Calculated properties

LAK ΔSCF on r2SCAN geometries run on amorphous InZnO_x (In/Zn = 1/2), Zn atom (neighbours O at 1.90, 2.02 and 2.05 Å; H at 1.60 Å; nearest metal Zn at 2.92 Å; 1.6 Å from the defect) at interstitial H (charge -1; as H on metal; nearest metals Zn at 1.6 Å, In at 2.2 Å, Zn at 2.4 Å, In at 3.1 Å and Zn at 3.1 Å) (remark: not checked against measurements; a learned potential made the glass; usually not the lowest form at this charge; without the cell's charged background, about 0.2 eV higher per unit of positive charge) finished: core-level Zn 2p binding-energy shift (relative to its element's mean in the defect-free film) = -0.13 eV